Computed values

r2SCAN run on FeB-type LaCu finished: volume = 24.7 Å³/atom
r2SCAN+U run on U₃O₇F in #38 finished: volume = 15.6 Å³/atom
HSE06 run on CuAu-ordered Ga₀.₅Al₀.₅N finished: volume = 10.9 Å³/atom
rev-vdW-DF2 run on AcIrI in R-3m finished: volume = 33.9 Å³/atom
rev-vdW-DF2 run on Bi₄AsSe₇ in #164 finished: volume = 27.9 Å³/atom
r2SCAN run on pyrochlore Lu2Ti2O7 in Fd-3m finished: volume = 11.4 Å³/atom
r2SCAN run on Ca₅Sn₂ in #66 finished: volume = 32.5 Å³/atom
HSE06 run on Sr3WO6 in Cc finished: volume = 14.3 Å³/atom